Simulation summary

crystal	case	functional	remark	base-10 logarithm of the unimolecular rate constant from the adsorbed state in s⁻¹ at 250 °C
amorphous HfO$_2$ surface with an OH density of 6.7 nm⁻²	reaction Hf(NEtMe)4 → Hf(NEtMe)3* + NEtMe* (Hf(NEtMe)4 = tetrakis(ethylmethylamido)hafnium), cell footprint 1.19 nm², gas pressure set to 10 Pa	transition-state theory on ωB97M-V//r2SCAN+rVV10	r2SCAN+rVV10 missed its lab check on sticking probabilities; crowded by its periodic images; includes a rearrangement of the surface; one patch of a glass that a learned potential made; with estimated vibrations	0.3
W (110), bare	reaction Mo(NtBu)2(NMe2)2 → Mo(NtBu)(NMe2)2* + NtBu* (Mo(NtBu)2(NMe2)2 = bis(tert-butylimido)bis(dimethylamido)molybdenum) at a full inhibitor layer of butanethiol (bound by BuSH → C4H9S* + ½ H2; 6.1 per nm²), cell footprint 1.48 nm², gas pressure set to 10 Pa	transition-state theory on optB88-vdW//r2SCAN+rVV10	not checked against measurements; a surface atom is drawn up, over an unknown barrier; from a constrained structure, not a true saddle; the top may be a constrained point on the way into the layer; with estimated vibrations	-78.4